1. double perovskite Sr2NiMoO6 (space group I4/m, tetragonal): r²SCAN+U density 5.80 g/cm³, energy above competing phases -21 meV/atom
2. Cu2MoO4 (space group Fddd, orthorhombic): r²SCAN+U net magnetic moment 0.00 μB/atom
3. Sr2CaGe2N2 (space group P2_1/m, monoclinic): r2SCAN phonon-limited resistivity at 300 K along the best direction in r2SCAN 11.01 μΩ cm, ratio of the highest to the lowest resistivity by direction in r2SCAN 68.98, phonon-limited resistivity at 77 K by Ziman's formula in r2SCAN 4.14 μΩ cm, rise of the phonon-limited resistivity with temperature at 300 K in r2SCAN 0.401 % per K, Drude lifetime of the electrons at 300 K in r2SCAN 27.4 fs, plasma energy in r2SCAN 2.37 eV
4. LaCuTeS (space group P2_1/c, monoclinic), (102) surface plane: r²SCAN+rVV10 surface energy 0.72 J/m2